DFT results

Crystal & Symmetry & System & Method & Remark & ΔE$_f$ [eV atom⁻¹] \\
\hline
AgCu & R-3m & - & rSCAN & doubtful: it includes the strain energy of another functional's geometry & 0.14 \\
Cu$_3$MgBa$_2$Sb$_2$P$_2$ & No. 25 & 1/1 SL & DFT-HSE06 & doubtful: it includes the strain energy of another functional's geometry & -0.63 \\
WVB$_4$ & No. 47 & 1/1 SL & rSCAN & doubtful: it includes the strain energy of another functional's geometry & -0.43 \\
sodium titanium disulfide & No. 164 & - & DFT (LDA) & doubtful: it includes the strain energy of another functional's geometry & -1.51 \\